Task: estimate the r²SCAN with half a core hole result for an O atom (neighbours Zn at 1.82 Å (which has 3 O), Zn at 2.00 Å (4 O), Zn at 2.06 Å (4 O), Zn at 2.16 Å (4 O); 2.46 Å from the defect) at an O vacancy (charge +2; the missing O was bonded to 4 Zn; nearest metals Zn at 2.1 Å, Zn at 2.3 Å, Zn at 2.3 Å, Zn at 2.4 Å and Zn at 2.9 Å) in a-Ga-Zn-O (cation ratio Ga:Zn = 1:5) (1 eV smearing, energy calibration from the experimental ZnO peak position) (remark: such values missed their lab check; a learned potential made the glass).
Answer: onset of the O K-edge absorption (where the cross-section reaches 0.25 Mb) 531.23 eV, centroid of the O K-edge absorption (over 528 to 548 eV) 538.79 eV, peak energy of the O K-edge absorption (1st of 4 peaks) 533.4 eV, peak energy of the O K-edge absorption (2nd of 4 peaks) 537.2 eV, peak energy of the O K-edge absorption (3rd of 4 peaks) 541.5 eV and peak energy of the O K-edge absorption (4th of 4 peaks) 545.0 eV

Task: estimate the r²SCAN with half a core hole result for an O atom (neighbours In at 2.05 Å (which has 5 O), Zn at 2.16 Å (5 O), In at 2.18 Å (6 O), In at 2.22 Å (6 O)) in a-In-Zn-O (cation ratio In:Zn = 1:1) (pristine, quenched model 6, 1 eV broadening, energies calibrated against the measured ZnO peak) (remark: such values missed their lab check; a learned potential made the glass).
Answer: onset of the O K-edge absorption (where the cross-section reaches 0.25 Mb) 531.40 eV, centroid of the O K-edge absorption (over 528 to 548 eV) 538.47 eV, peak energy of the O K-edge absorption (1st of 4 peaks) 533.8 eV, peak energy of the O K-edge absorption (2nd of 4 peaks) 537.8 eV, peak energy of the O K-edge absorption (3rd of 4 peaks) 540.6 eV and peak energy of the O K-edge absorption (4th of 4 peaks) 544.5 eV

Task: estimate the r²SCAN with half a core hole result for an O atom (neighbours In at 2.02 Å (which has 4 O), In at 2.09 Å (5 O), In at 2.16 Å (5 O); 2.61 Å from the defect) at an O vacancy (charge 0; the missing O was bonded to 1 In, 1 Ga and 1 Zn; nearest metals Zn at 1.6 Å, Ga at 1.6 Å, In at 2.2 Å, Ga at 3.2 Å and Ga at 3.7 Å) in amorphous indium gallium zinc oxide with an atomic ratio of In:Ga:Zn = 3:2:1 (1 eV smearing, energy calibration from the experimental ZnO peak position) (remark: such values missed their lab check; a learned potential made the glass).
Answer: onset of the O K-edge absorption (where the cross-section reaches 0.25 Mb) 530.93 eV, centroid of the O K-edge absorption (over 528 to 548 eV) 538.27 eV, peak energy of the O K-edge absorption (1st of 2 peaks) 532.1 eV and peak energy of the O K-edge absorption (2nd of 2 peaks) 538.3 eV

Q: What does LAK with a full core hole on r²SCAN geometries give for a hydroxyl's O at interstitial H (charge +1) in a-Ga-Zn-O (cation ratio Ga:Zn = 1:1) (remark: such values missed their lab check; a learned potential made the glass; some sites include a lasting rearrangement of the glass)?
A: The onset of the O K-edge absorption (where the cross-section reaches 0.25 Mb, with 1 eV broadening, calibrated to ZnO's measured peak, mean over 32 sites) is 533.86 eV, the onset of the O K-edge absorption (where the cross-section reaches 0.25 Mb, with 1 eV broadening, calibrated to ZnO's measured peak, lowest of 32 sites) is 533.13 eV, the onset of the O K-edge absorption (where the cross-section reaches 0.25 Mb, with 1 eV broadening, calibrated to ZnO's measured peak, highest of 32 sites) is 534.49 eV, the scatter (1σ) of the onset of the O K-edge absorption (over 32 sites) is 0.34 eV, the onset of the O K-edge absorption (where the cross-section reaches 0.25 Mb, with 1 eV broadening, calibrated to ZnO's measured peak, mean over the 6 sites where it's bonded to 2 Ga) is 534.04 eV and the onset of the O K-edge absorption (where the cross-section reaches 0.25 Mb, with 1 eV broadening, calibrated to ZnO's measured peak, mean over the 12 sites where it's bonded to 1 Ga and 1 Zn) is 533.81 eV.

Q: What does LAK with a full core hole on r²SCAN geometries give for an O atom (neighbours Ga at 1.85 Å (which has 4 O), Zn at 1.93 Å (4 O), In at 2.17 Å (6 O); 3.27 Å from the defect) at an O vacancy (charge 0; the missing O was bonded to 1 Ga and 2 Zn; nearest metals Ga at 1.6 Å, Zn at 1.7 Å, Zn at 2.1 Å, Zn at 2.9 Å and Ga at 3.0 Å) in amorphous InGaZnO4 of low density (5.24 g/cm³) (1 eV broadening, energy scale calibrated to ZnO's measured peak) (remark: such values missed their lab check; a learned potential made the glass; includes a lasting rearrangement of the glass)?
A: The onset of the O K-edge absorption (where the cross-section reaches 0.25 Mb) is 531.81 eV, the centroid of the O K-edge absorption (over 528 to 548 eV) is 538.46 eV, the peak energy of the O K-edge absorption (1st of 4 peaks) is 535.7 eV, the peak energy of the O K-edge absorption (2nd of 4 peaks) is 537.5 eV, the peak energy of the O K-edge absorption (3rd of 4 peaks) is 543.6 eV and the peak energy of the O K-edge absorption (4th of 4 peaks) is 545.8 eV.

Q: What does r²SCAN with half a core hole give for an O atom (neighbours In at 2.11 Å (which has 6 O), In at 2.14 Å (5 O), In at 2.15 Å (6 O), In at 2.58 Å (7 O)) in a-In-Ga-O (cation ratio In:Ga = 3:1) (pristine, quenched model 7, 1 eV broadening, energies calibrated against the measured ZnO peak) (remark: such values missed their lab check; a learned potential made the glass)?
A: The onset of the O K-edge absorption (where the cross-section reaches 0.25 Mb) is 531.23 eV, the centroid of the O K-edge absorption (over 528 to 548 eV) is 538.40 eV, the peak energy of the O K-edge absorption (1st of 2 peaks) is 532.7 eV and the peak energy of the O K-edge absorption (2nd of 2 peaks) is 537.3 eV.

Task: estimate the r²SCAN with half a core hole result for an O atom (neighbours Ga at 1.84 Å (which has 4 O), Ga at 1.97 Å (4 O), In at 2.20 Å (5 O), In at 2.29 Å (6 O)) in amorphous indium gallium zinc oxide with an atomic ratio of In:Ga:Zn = 2:3:1 (pristine, quenched model 6, 1 eV broadening, energies calibrated against the measured ZnO peak) (remark: such values missed their lab check; a learned potential made the glass).
Answer: onset of the O K-edge absorption (where the cross-section reaches 0.25 Mb) 532.74 eV, centroid of the O K-edge absorption (over 528 to 548 eV) 538.85 eV, peak energy of the O K-edge absorption (1st of 3 peaks) 534.5 eV, peak energy of the O K-edge absorption (2nd of 3 peaks) 537.4 eV and peak energy of the O K-edge absorption (3rd of 3 peaks) 542.6 eV

Q: What does r²SCAN with a full core hole give for an O atom (neighbours Zn at 1.95 Å (which has 4 O), In at 2.09 Å (6 O), In at 2.11 Å (6 O)) in a-In-Zn-O (cation ratio In:Zn = 2:1) (pristine, quenched model 2, 1 eV broadening, energies calibrated against the measured ZnO peak) (remark: such values missed their lab check; a learned potential made the glass)?
A: The onset of the O K-edge absorption (where the cross-section reaches 0.25 Mb) is 530.93 eV, the centroid of the O K-edge absorption (over 528 to 548 eV) is 538.60 eV, the peak energy of the O K-edge absorption (1st of 5 peaks) is 532.5 eV, the peak energy of the O K-edge absorption (2nd of 5 peaks) is 536.6 eV, the peak energy of the O K-edge absorption (3rd of 5 peaks) is 538.8 eV and the peak energy of the O K-edge absorption (4th of 5 peaks) is 541.4 eV.

Q: What does r²SCAN with half a core hole give for an O atom (neighbours Ga at 1.90 Å (which has 5 O), Ga at 1.91 Å (5 O), In at 2.15 Å (5 O)) in amorphous In-Ga oxide (In:Ga = 1:2) (defect-free, quenched sample 5, 1 eV broadening, energy scale calibrated to ZnO's measured peak) (remark: such values missed their lab check; a learned potential made the glass)?
A: The onset of the O K-edge absorption (where the cross-section reaches 0.25 Mb) is 531.83 eV, the centroid of the O K-edge absorption (over 528 to 548 eV) is 539.44 eV, the peak energy of the O K-edge absorption (1st of 3 peaks) is 534.4 eV, the peak energy of the O K-edge absorption (2nd of 3 peaks) is 537.0 eV and the peak energy of the O K-edge absorption (3rd of 3 peaks) is 541.0 eV.

Task: estimate the r²SCAN with half a core hole result for an O atom (neighbours Zn at 1.98 Å (which has 4 O), Zn at 2.00 Å (4 O), In at 2.15 Å (5 O), In at 2.25 Å (6 O); 2.56 Å from the defect) at an O vacancy (charge 0; the missing O was bonded to 1 In and 2 Zn; nearest metals Zn at 1.6 Å, Zn at 1.6 Å, In at 2.1 Å, Zn at 2.8 Å and In at 3.0 Å) in amorphous indium gallium zinc oxide with an atomic ratio of In:Ga:Zn = 1:1:2 (1 eV smearing, energy calibration from the experimental ZnO peak position) (remark: such values missed their lab check; a learned potential made the glass).
Answer: onset of the O K-edge absorption (where the cross-section reaches 0.25 Mb) 531.00 eV, centroid of the O K-edge absorption (over 528 to 548 eV) 538.54 eV, peak energy of the O K-edge absorption (1st of 2 peaks) 533.7 eV and peak energy of the O K-edge absorption (2nd of 2 peaks) 538.5 eV